{"formula": "AlZn5Ni6", "sg": "P2/m, No. 10", "xc": "r²SCAN", "interband ε2 at 3 eV": 6.3, "interband ε2 at 5 eV": 7.2}
{"formula": "Y2CmN3", "sg": "P-3m1, No. 164", "xc": "r²SCAN", "interband ε2 at 0.5 eV": 6.8, "interband ε2 at 0.75 eV": 6.8, "interband ε2 at 1 eV": 5.7, "interband ε2 at 1.25 eV": 5.5, "interband ε2 at 1.5 eV": 6.4, "interband ε2 at 2 eV": 5.4}
{"formula": "SnGa3In6", "sg": "R32, No. 155", "xc": "r²SCAN", "interband ε2 at 0.5 eV": 160, "interband ε2 at 0.75 eV": 119, "interband ε2 at 1 eV": 94, "interband ε2 at 1.25 eV": 68, "interband ε2 at 1.5 eV": 46, "interband ε2 at 2 eV": 23}
{"formula": "Ga2Zn8Au", "sg": "C2/m, No. 12", "xc": "r²SCAN", "interband ε2 at 0.5 eV": 155, "interband ε2 at 0.75 eV": 117, "interband ε2 at 1 eV": 73, "interband ε2 at 1.25 eV": 56, "interband ε2 at 1.5 eV": 40, "interband ε2 at 2 eV": 30}
{"formula": "In3Pd3Mg", "sg": "R-3m, No. 166", "xc": "r²SCAN", "interband ε2 at 3 eV": 7.1, "interband ε2 at 5 eV": 5.8}
{"formula": "ZnPd3Ca4", "sg": "I4/mcm, No. 140", "xc": "r²SCAN", "interband ε2 at 3 eV": 6.8, "interband ε2 at 5 eV": 3.6}
{"formula": "L10 PtZn", "sg": "P4/mmm", "xc": "r²SCAN", "interband ε2 at 0.5 eV": 7.4, "interband ε2 at 0.75 eV": 8.9, "interband ε2 at 1 eV": 11, "interband ε2 at 1.25 eV": 13, "interband ε2 at 1.5 eV": 14, "interband ε2 at 2 eV": 14}
{"formula": "BiMn6O12P", "sg": "F-43m, No. 216", "xc": "r2SCAN+U", "interband ε2 at 0.5 eV": 8.0, "interband ε2 at 0.75 eV": 3.8, "interband ε2 at 1 eV": 2.0, "interband ε2 at 1.25 eV": 1.1, "interband ε2 at 1.5 eV": 0.65, "interband ε2 at 2 eV": 0.57}
{"formula": "SnGaCa4", "sg": "C2/c, No. 15", "xc": "r²SCAN", "interband ε2 at 3 eV": 6.8, "interband ε2 at 5 eV": 4.9}
{"formula": "Sn3Ir4La2Ge", "sg": "P-4m2, No. 115", "xc": "r²SCAN", "interband ε2 at 3 eV": 12, "interband ε2 at 5 eV": 8.8}
{"formula": "AlAgSr", "sg": "P21/c, No. 14", "xc": "r²SCAN", "interband ε2 at 3 eV": 6.6, "interband ε2 at 5 eV": 3.9}
{"formula": "SrCu2Zn", "sg": "R3m", "xc": "r²SCAN", "interband ε2 at 3 eV": 4.2, "interband ε2 at 5 eV": 3.4}
{"formula": "NbRuRhGe", "sg": "I-4m2", "xc": "r²SCAN", "interband ε2 at 3 eV": 28, "interband ε2 at 5 eV": 12}
{"formula": "Ga3Zn4Ca2Ge", "sg": "P-4m2, No. 115", "xc": "r²SCAN", "interband ε2 at 0.5 eV": 48, "interband ε2 at 0.75 eV": 30, "interband ε2 at 1 eV": 19, "interband ε2 at 1.25 eV": 12, "interband ε2 at 1.5 eV": 19, "interband ε2 at 2 eV": 17}
{"formula": "CuPtHf", "sg": "I4mm, No. 107", "xc": "r²SCAN", "interband ε2 at 0.5 eV": 0.20, "interband ε2 at 0.75 eV": 2.7, "interband ε2 at 1 eV": 5.5, "interband ε2 at 1.25 eV": 12, "interband ε2 at 1.5 eV": 18, "interband ε2 at 2 eV": 13}
{"formula": "SnAgGe2Se4", "sg": "Fmm2, No. 42", "xc": "r²SCAN", "interband ε2 at 0.5 eV": 19, "interband ε2 at 0.75 eV": 25, "interband ε2 at 1 eV": 10, "interband ε2 at 1.25 eV": 11, "interband ε2 at 1.5 eV": 17, "interband ε2 at 2 eV": 24}
{"formula": "Heusler Co2FeGe", "sg": "Fm-3m", "xc": "r²SCAN", "interband ε2 at 0.5 eV": 13, "interband ε2 at 0.75 eV": 2.7, "interband ε2 at 1 eV": 1.2, "interband ε2 at 1.25 eV": 0.81, "interband ε2 at 1.5 eV": 7.6, "interband ε2 at 2 eV": 34}
{"formula": "ZnGa7", "sg": "Fm-3m", "xc": "r²SCAN", "interband ε2 at 3 eV": 4.1, "interband ε2 at 5 eV": 0.86}
{"formula": "Al5Ti3", "sg": "Pmmm, No. 47", "xc": "r²SCAN", "interband ε2 at 0.5 eV": 56, "interband ε2 at 0.75 eV": 40, "interband ε2 at 1 eV": 30, "interband ε2 at 1.25 eV": 30, "interband ε2 at 1.5 eV": 25, "interband ε2 at 2 eV": 20}
{"formula": "Sn4AuAs3", "sg": "R3m, No. 160", "xc": "r2SCAN+rVV10", "interband ε2 at 3 eV": 12, "interband ε2 at 5 eV": 8.8}
{"formula": "AlSc4C2Sb", "sg": "P-6m2, No. 187", "xc": "r²SCAN", "interband ε2 at 3 eV": 7.9, "interband ε2 at 5 eV": 8.4}
{"formula": "Ti2Te", "sg": "I4/mmm, No. 139", "xc": "r²SCAN", "interband ε2 at 3 eV": 19, "interband ε2 at 5 eV": 7.3}
{"formula": "PaAcBa2N4", "sg": "P2/m, No. 10", "xc": "r²SCAN", "interband ε2 at 3 eV": 3.6, "interband ε2 at 5 eV": 5.4}
{"formula": "AlAg2Ba", "sg": "R-3m, No. 166", "xc": "r²SCAN", "interband ε2 at 3 eV": 3.8, "interband ε2 at 5 eV": 3.5}
{"formula": "ZnNb4C2As", "sg": "P-6m2, No. 187", "xc": "r²SCAN", "interband ε2 at 0.5 eV": 45, "interband ε2 at 0.75 eV": 48, "interband ε2 at 1 eV": 43, "interband ε2 at 1.25 eV": 30, "interband ε2 at 1.5 eV": 29, "interband ε2 at 2 eV": 20}
{"formula": "SnPd9Mg2", "sg": "P4/mmm, No. 123", "xc": "r²SCAN", "interband ε2 at 0.5 eV": 113, "interband ε2 at 0.75 eV": 71, "interband ε2 at 1 eV": 37, "interband ε2 at 1.25 eV": 26, "interband ε2 at 1.5 eV": 26, "interband ε2 at 2 eV": 22}
{"formula": "GdPtP", "sg": "P-6m2", "xc": "r²SCAN", "interband ε2 at 3 eV": 12, "interband ε2 at 5 eV": 9.1}
{"formula": "Pt4PdLa", "sg": "F-43m, No. 216", "xc": "r²SCAN", "interband ε2 at 3 eV": 11, "interband ε2 at 5 eV": 11}
{"formula": "Pd9Ti2Te", "sg": "P4/mmm, No. 123", "xc": "r²SCAN", "interband ε2 at 3 eV": 22, "interband ε2 at 5 eV": 6.5}
{"formula": "Zn2Pt2Y", "sg": "P21/m, No. 11", "xc": "r²SCAN", "interband ε2 at 0.5 eV": 90, "interband ε2 at 0.75 eV": 57, "interband ε2 at 1 eV": 34, "interband ε2 at 1.25 eV": 24, "interband ε2 at 1.5 eV": 17, "interband ε2 at 2 eV": 12}
{"formula": "Zn6TiHf", "sg": "P-6m2, No. 187", "xc": "r²SCAN", "interband ε2 at 0.5 eV": 35, "interband ε2 at 0.75 eV": 37, "interband ε2 at 1 eV": 41, "interband ε2 at 1.25 eV": 24, "interband ε2 at 1.5 eV": 26, "interband ε2 at 2 eV": 17}
{"formula": "Ca5Pt2Sb", "sg": "I4/mcm", "xc": "r²SCAN", "interband ε2 at 0.5 eV": 39, "interband ε2 at 0.75 eV": 35, "interband ε2 at 1 eV": 18, "interband ε2 at 1.25 eV": 12, "interband ε2 at 1.5 eV": 8.3, "interband ε2 at 2 eV": 9.2}